Simulation summary

an extra Be atom in fluorosilicate glass (SiOF) with 7% F, charge 0, mean over cells' lowest sites by r2SCAN (remark: this method missed its lab check; the glass is a bond-switching model) → distance from Be to its nearest atom 1.43 Å